Calculated properties

According to HSE, InGa7Sb8 (Pmm2) has a computed maximum gap around the Fermi energy of 0.627 eV and a computed HOMO-LUMO energy gap ΔE<sub>HL</sub> of 0.627 eV.